First-principles data

| Formula | Space group | Theory | Result |
|---|---|---|---|
| TiCr2B4 | Immm | r2SCAN | highest spin moment in any atom-centred sphere 1.33 μ_B |
| Sc8In | #139 | r2SCAN | highest spin moment in any atom-centred sphere 0.41 μ_B; altermagnetic stabilisation energy, min E_other − min E_AM -12 meV per magnetic atom |